Calculated properties

crystal, system, method, remark, "E_t − E_v (+1/0), a-Si3N4 [eV]"
N vacancy near the interface of SiO2 on Si3N4 (model 2), 0.0 Å into the a-Si3N4 from interface 1, TASK, one site in one model; the glass itself may hold the carrier; its rebonding leaves an atom further out short of a bond; the same calculation in HSE06 missed its lab check, 0.90